formula  case  method  remark  result
Br2CrI  two-dimensional (2D) nanosheet  DFT (PBEsol)  -  largest spin moment on one atom 2.768 μB
delafossite CuO2Rh(10-10) surface  slab thickness = 4.4 Å  SCAN  doubtful: it includes the strain energy of another functional's geometry  surface energy 1.51 J/m2